CaP2O4H4 (C2/c), Cl substituting for O (2-fold site), 1 in 16
functional: optB86b-vdW
net spin magnetic moment per cell: 1 μ_B
maximum spin magnetic moment on a single atom: 0.267 μ_B

triclinic InPS2Se2 (P1), zinc dopant on an indium site (ZnIn), 1 of 6 replaced
functional: PBEsol
ΔE_sub: 0.78 eV